DFT results

formula & case & theory & remark & energy of the final state with respect to the neutral dangling bond plus free H2 [eV] \\
\hline
Si(001) surface covered with SiO2 & Si dangling bond (backed by three Si, a centre of the Pb family) near the interface, 0.9 Å into the Si from interface 1, total charge 0, reaction: Si• + H2 → Si-H + H & r2SCAN+rVV10 & one path at one site in one model; the released atom ends up bonded, not free; the products have a lower arrangement; the same calculation in HSE06 missed its lab check & 0.19 \\